DFT results

According to r²SCAN, the vanadium boride V2B [No. 140] has an ε2^inter(3 eV) of 21 and an ε2^inter(5 eV) of 14. According to r²SCAN, the Ba-Y-Ga compound BaY2Ga6 [No. 191] has an ε2^inter(3 eV) of 17 and an ε2^inter(5 eV) of 8.2. According to r2SCAN+rVV10, the gold antimonide Au5Sb4 [No. 87] has an ε2^inter(3 eV) of 12 and an ε2^inter(5 eV) of 5.2. At the r²SCAN level, Rh2PtZn3 [P4/mmm] shows an ε2^inter(0.5 eV) of 72, an ε2^inter(0.75 eV) of 25, an ε2^inter(1 eV) of 18, an ε2^inter(1.25 eV) of 17, an ε2^inter(1.5 eV) of 17 and an ε2^inter(2 eV) of 17. According to r²SCAN, the calcium palladium phosphide Ca2Pd5P2 [No. 123] has an ε2^inter(3 eV) of 8.4 and an ε2^inter(5 eV) of 4.7. According to r²SCAN, the scandium zinc germanide Sc2Zn16Ge [No. 160] has an ε2^inter(3 eV) of 25 and an ε2^inter(5 eV) of 5.3. At the r²SCAN level, the Ho-Au compound HoAu2 [No. 139] shows an ε2^inter(0.5 eV) of 6.0, an ε2^inter(0.75 eV) of 8.8, an ε2^inter(1 eV) of 9.4, an ε2^inter(1.25 eV) of 13, an ε2^inter(1.5 eV) of 18 and an ε2^inter(2 eV) of 23. According to r²SCAN, the Sc-Mg-Zr compound ScMg4Zr [No. 47] has an ε2^inter(0.5 eV) of 66, an ε2^inter(0.75 eV) of 50, an ε2^inter(1 eV) of 40, an ε2^inter(1.25 eV) of 33, an ε2^inter(1.5 eV) of 23 and an ε2^inter(2 eV) of 14. At the r²SCAN level, the hafnium zirconium ruthenium silicide HfZr2Ru5Si2 [No. 127] shows an ε2^inter(0.5 eV) of 14, an ε2^inter(0.75 eV) of 12, an ε2^inter(1 eV) of 17, an ε2^inter(1.25 eV) of 21, an ε2^inter(1.5 eV) of 24 and an ε2^inter(2 eV) of 25. According to r²SCAN, Rh6Zn5Ge [Cmmm] has an ε2^inter(3 eV) of 12 and an ε2^inter(5 eV) of 4.6. According to r²SCAN, Sc2PdAg [P4/mmm] has an ε2^inter(0.5 eV) of 25, an ε2^inter(0.75 eV) of 11, an ε2^inter(1 eV) of 9.6, an ε2^inter(1.25 eV) of 7.1, an ε2^inter(1.5 eV) of 5.9 and an ε2^inter(2 eV) of 5.3. At the r2SCAN+rVV10 level, Y3BBi [No. 221] shows an ε2^inter(3 eV) of 16 and an ε2^inter(5 eV) of 6.1. According to r²SCAN, the Mo-Cr-Fe compound MoCrFe4 [No. 216] has an ε2^inter(0.5 eV) of 59, an ε2^inter(0.75 eV) of 40, an ε2^inter(1 eV) of 46, an ε2^inter(1.25 eV) of 45, an ε2^inter(1.5 eV) of 46 and an ε2^inter(2 eV) of 39. According to r²SCAN, the U-Ni-In compound UNi4In [No. 216] has an ε2^inter(0.5 eV) of 76, an ε2^inter(0.75 eV) of 46, an ε2^inter(1 eV) of 36, an ε2^inter(1.25 eV) of 32, an ε2^inter(1.5 eV) of 28 and an ε2^inter(2 eV) of 20. According to r²SCAN, Ta2NbBe9 [R-3m] has an ε2^inter(0.5 eV) of 50, an ε2^inter(0.75 eV) of 56, an ε2^inter(1 eV) of 36, an ε2^inter(1.25 eV) of 29, an ε2^inter(1.5 eV) of 28 and an ε2^inter(2 eV) of 19. At the r²SCAN level, the hafnium titanium indium nitride HfTi2InN [No. 123] shows an ε2^inter(3 eV) of 17 and an ε2^inter(5 eV) of 7.0. According to r²SCAN, UNi2Ru [P4/mmm] has an ε2^inter(3 eV) of 38 and an ε2^inter(5 eV) of 16. At the r²SCAN level, the Sc-Ni-Zn-In compound ScNiZnIn [No. 216] shows an ε2^inter(0.5 eV) of 19, an ε2^inter(0.75 eV) of 24, an ε2^inter(1 eV) of 34, an ε2^inter(1.25 eV) of 33, an ε2^inter(1.5 eV) of 28 and an ε2^inter(2 eV) of 12. At the r²SCAN level, the Hf-Ni-Cu-In compound Hf2NiCu3In2 [No. 156] shows an ε2^inter(3 eV) of 14 and an ε2^inter(5 eV) of 10. At the r²SCAN level, the rhodium indium tin sulfide Rh3InSnS2 [No. 166] shows an ε2^inter(3 eV) of 11 and an ε2^inter(5 eV) of 9.6. According to r²SCAN, ScIr3B4 [P63/m] has an ε2^inter(3 eV) of 18 and an ε2^inter(5 eV) of 12. At the r²SCAN level, Sr2AuN [Cmcm] shows an ε2^inter(3 eV) of 9.6 and an ε2^inter(5 eV) of 4.5. According to r2SCAN+rVV10, the silver aluminum telluride Ag3AlTe4 [No. 121] has an ε2^inter(0.5 eV) of 39, an ε2^inter(0.75 eV) of 25, an ε2^inter(1 eV) of 9.3, an ε2^inter(1.25 eV) of 4.1, an ε2^inter(1.5 eV) of 2.6 and an ε2^inter(2 eV) of 0.96. According to r²SCAN, the Sr-Ni-Ga compound SrNi2Ga2 [No. 129] has an ε2^inter(3 eV) of 7.3 and an ε2^inter(5 eV) of 4.3. According to r²SCAN, the Ca-Au-In-Pb compound Ca4AuInPb2 [No. 166] has an ε2^inter(3 eV) of 6.8 and an ε2^inter(5 eV) of 5.1. At the r²SCAN level, the V-Mn compound V9Mn2 [No. 12] shows an ε2^inter(3 eV) of 25 and an ε2^inter(5 eV) of 9.7. According to r²SCAN, ordered Ba0.5Sr0.5Ag [No. 225] has an ε2^inter(0.5 eV) of 78, an ε2^inter(0.75 eV) of 16, an ε2^inter(1 eV) of 6.7, an ε2^inter(1.25 eV) of 4.3, an ε2^inter(1.5 eV) of 4.5 and an ε2^inter(2 eV) of 7.2. According to r2SCAN+rVV10, the scandium tin telluride Sc6SnTe5 [No. 12] has an ε2^inter(0.5 eV) of 13, an ε2^inter(0.75 eV) of 4.5, an ε2^inter(1 eV) of 3.3, an ε2^inter(1.25 eV) of 4.5, an ε2^inter(1.5 eV) of 6.2 and an ε2^inter(2 eV) of 9.0. At the r²SCAN level, the Au-Zn-Al compound Au2ZnAl [No. 12] shows an ε2^inter(0.5 eV) of 61, an ε2^inter(0.75 eV) of 36, an ε2^inter(1 eV) of 28, an ε2^inter(1.25 eV) of 29, an ε2^inter(1.5 eV) of 28 and an ε2^inter(2 eV) of 27. According to r²SCAN, the Ca-Ru-Ir compound Ca4RuIr2 [No. 12] has an ε2^inter(0.5 eV) of 6.5, an ε2^inter(0.75 eV) of 4.6, an ε2^inter(1 eV) of 10, an ε2^inter(1.25 eV) of 13, an ε2^inter(1.5 eV) of 13 and an ε2^inter(2 eV) of 16. According to r²SCAN, the Sr-In-Sn compound SrIn3Sn [No. 63] has an ε2^inter(0.5 eV) of 34, an ε2^inter(0.75 eV) of 27, an ε2^inter(1 eV) of 22, an ε2^inter(1.25 eV) of 24, an ε2^inter(1.5 eV) of 25 and an ε2^inter(2 eV) of 28. According to r²SCAN, the Ba-Y-Pt compound BaY2Pt9 [No. 166] has an ε2^inter(3 eV) of 15 and an ε2^inter(5 eV) of 5.7.